Computed values

manganese aluminum gallium germanide Mn₂AlGaGe₂ in Imma, spins alternating (110) planes by GGA-PBEsol → cell volume per atom 15 Å3/atom